[AM05] AlSnS₂ (R3̄m): electronic density of states near the Fermi level (within about 0.2 eV) = 0.176 states/eV per atom, average v_F = 8.683 10⁵ m/s
[GGA-PBEsol] Mg₂ScAg (F4̄3m): electronic density of states near the Fermi level (within about 0.2 eV) = 0.604 states/eV per atom, average v_F = 4.015 10⁵ m/s, arithmetic mean of the Voigt and Reuss shear moduli = 31.02 GPa, Young's modulus (Voigt–Reuss–Hill average) = 79.69 GPa, elastic stiffness constant C11 = 78.68 GPa, elastic stiffness constant C12 = 53.14 GPa
[GGA-PBEsol] La₄Sc (R3̄m), at 2 GPa: electronic density of states near the Fermi level (within about 0.2 eV) = 1.646 states/eV per atom
[HSE] CaLiScIn (F4̄3m): electronic density of states near the Fermi level (within about 0.2 eV) = 0.537 states/eV per atom, average v_F = 4.130 10⁵ m/s
[SCAN] Mg₃Cu₂In (P4/mmm), under biaxial strain of +1.5% in the (001) plane: electronic density of states near the Fermi level (within about 0.2 eV) = 0.288 states/eV per atom
[r2SCAN+SOC] Nb2W2CN3 (P3m1): electronic density of states near the Fermi level (within about 0.2 eV) = 0.258 states/eV per atom
[rVV10] HfZr₂S₂Se₂Te₂ (Cm), under biaxial strain of -1.2% in the (001) plane: electronic density of states near the Fermi level (within about 0.2 eV) = 0.191 states/eV per atom, strain energy per atom = 1.745 meV per atom, ⟨σ_∥⟩ (tension positive) = -0.832 GPa
[SCAN] RaNiBr6 (R-3m): electronic density of states near the Fermi level (within about 0.2 eV) = 0.333 states/eV per atom
[HSE] NiV2Te4 (C2/m): electronic density of states near the Fermi level (within about 0.2 eV) = 0.399 states/eV per atom
[r²SCAN] SnSTe (C2/m), under biaxial strain of +0.8% in the (100) plane: electronic density of states near the Fermi level (within about 0.2 eV) = 0.153 states/eV per atom
[r²SCAN] NbPtCu₂ (P4/mmm): electronic density of states near the Fermi level (within about 0.2 eV) = 1.071 states/eV per atom, average v_F = 3.290 10⁵ m/s
[r2SCAN+SOC] LaCuSi (P6₃/mmc), -3% [112̄0] uniaxial strain: electronic density of states near the Fermi level (within about 0.2 eV) = 0.540 states/eV per atom
[BLYP] Zn₄Si (I4/m), constrained to the Al₄Si lattice: electronic density of states near the Fermi level (within about 0.2 eV) = 0.364 states/eV per atom
[vdW-DF2] W₂GeC (P6₃/mmc), constrained to the Nb₂GeC lattice: electronic density of states near the Fermi level (within about 0.2 eV) = 0.642 states/eV per atom
[LDA] BaCdGe (P6₃/mmc), constrained to the BaAuGe lattice: electronic density of states near the Fermi level (within about 0.2 eV) = 0.355 states/eV per atom
[r²SCAN] NaDyS₂ (R3̄m), under biaxial strain of +2% in the (112̄0) plane: electronic density of states near the Fermi level (within about 0.2 eV) = 1.084 states/eV per atom, average v_F = 0.629 10⁵ m/s, spin polarization near the Fermi level = -100 %, maximum spin magnetic moment on a single atom = 4.880 μB, strain energy per atom = 5.546 meV per atom, ⟨σ_∥⟩ (tension positive) = 1.891 GPa